1. aqueous species Ca(C3H3O4)(H2O)6⁺, dodecahedral, singlet, ligand bound by 2 carboxyl O, protonated at carboxyl O; ligand, in any protonation state: malonate: B3LYP-D4/C-PCM with no outer waters O–H bond length for the most positively charged H 0.969 Å, vibrational zero-point energy 540.6 kJ/mol, coordination number of Ca 8
2. [Au(SO4)(OH)(H2O)2] species in an aqueous medium, square planar, singlet, ligand bound by 1 sulfuryl O; ligand, in any protonation state: sulfate: B3LYP-D4/C-PCM with no outer waters O–H bond length for the most positively charged H 0.978 Å, vibrational zero-point energy 216.3 kJ/mol, coordination number of Au 4